[MACE-MPA-0 (machine-learned potential)] cubic SnBa6GeO2 in Fm-3m, No. 225 (remark: doubtful: the cell and its end members may not have kept one structure): energy of mixing from Ba3SnO and Ba3GeO in the Pm-3m structure = -0.970 meV/atom